DFT results

formula; system; functional; remark; result
gaseous Ga(allyl)Me⁺; singlet, cation of: (allyl)(methyl)gallium; ωB97X-D3(BJ); -; "minimum Ga–C distance between central atom and ligand 1.910 Å; longest centre–ligand distance r_max(Ga–C) 2.907 Å; C-Ga-allyl angle 137 degrees"
gaseous GaMe3(NHMe2)⁺; doublet, cation of: (dimethylamine)trimethylgallium; ωB97X-D3(BJ); -; "minimum Ga–C distance between central atom and ligand 1.947 Å; longest centre–ligand distance r_max(Ga–C) 2.420 Å; Ga–N distance 2.067 Å; smallest ∠(C–Ga–C) 97 °; maximum C-Ga-C angle 140 °; minimum C-Ga-N angle 98 °"
gaseous GaMe3(PH3)⁺; doublet, cation of: trimethyl(phosphine)gallium; ωB97X-D3(BJ); -; "minimum Ga–C distance between central atom and ligand 1.943 Å; longest centre–ligand distance r_max(Ga–C) 2.406 Å; Ga–P distance 2.506 Å; smallest ∠(C–Ga–C) 99 °; maximum C-Ga-C angle 143 °; minimum C-Ga-P angle 95 °"
gaseous Ga(MeCp); -; PBE0-D3(BJ); -; "minimum Ga-C distance from the central atom to a ligand 2.404 Å; r_max(Ga–C), central atom to ligand 2.429 Å; intrinsic atomic orbital partial charge on the central gallium 0.25 e; Q_Bader of the central Ga 0.49 e"
gaseous GaMe2(NH3)⁻; singlet, in loosely held pieces, anion of: amminedimethylgallium; ωB97X-D3(BJ); -; "d_min(Ga–C) 2.096 Å; Ga–N distance 3.164 Å"
gaseous GaMe2(hfac)⁺; doublet, cation of: (hexafluoroacetylacetonato)dimethylgallium; ωB97X-D3(BJ); -; "minimum Ga–C distance between central atom and ligand 1.934 Å; longest centre–ligand distance r_max(Ga–C) 2.263 Å; Ga–O interatomic distance (central atom to ligand) 1.876 Å; angle subtended at Ga by two C atoms 105 °; minimum C-Ga-O angle 99 °; max. bond angle C-Ga-O 127 °"
gaseous Ga(allyl)Me2; -; PBE0-D3(BJ); -; "minimum Ga-C distance from the central atom to a ligand 1.960 Å; r_max(Ga–C), central atom to ligand 3.221 Å; intrinsic atomic orbital partial charge on the central gallium 0.92 e; Q_Bader of the central Ga 1.31 e"
gaseous Ga(EtCp)Me; name: (ethylcyclopentadienyl)(methyl)gallium; ωB97X-D3(BJ); -; "minimum Ga–C distance between central atom and ligand 2.034 Å; longest centre–ligand distance r_max(Ga–C) 2.598 Å; C-Ga-EtCp angle 134 degrees"
gaseous GaMe2(tBu)⁻; doublet, anion of: (tert-butyl)dimethylgallium; ωB97X-D3(BJ); the ion is at best metastable; "minimum Ga–C distance between central atom and ligand 2.038 Å; longest centre–ligand distance r_max(Ga–C) 2.062 Å; smallest ∠(C–Ga–C) 109 °; maximum C-Ga-C angle 110 °"
gaseous Ga(tBu)3⁺; doublet, cation of: tris(tert-butyl)gallium; ωB97X-D3(BJ); -; "minimum Ga–C distance between central atom and ligand 1.984 Å; longest centre–ligand distance r_max(Ga–C) 2.364 Å; smallest ∠(C–Ga–C) 110 °; maximum C-Ga-C angle 140 °"
gaseous GaMe2(CF3)⁻; doublet, anion of: dimethyl(trifluoromethyl)gallium; ωB97X-D3(BJ); -; "minimum Ga–C distance between central atom and ligand 2.024 Å; longest centre–ligand distance r_max(Ga–C) 2.100 Å; smallest ∠(C–Ga–C) 105 °; maximum C-Ga-C angle 113 °"
gaseous Ga(allyl); name: (allyl)gallium; ωB97X-D3(BJ); -; "minimum Ga–C distance between central atom and ligand 2.195 Å; longest centre–ligand distance r_max(Ga–C) 2.515 Å"
gaseous GaMe2Br⁺; doublet, cation of: bromodimethylgallium; ωB97X-D3(BJ); -; "minimum Ga–C distance between central atom and ligand 1.933 Å; longest centre–ligand distance r_max(Ga–C) 2.300 Å; Ga–Br distance 2.199 Å; minimum Br-Ga-C angle 102 °; max. bond angle Br-Ga-C 152 °; angle subtended at Ga by two C atoms 106 °"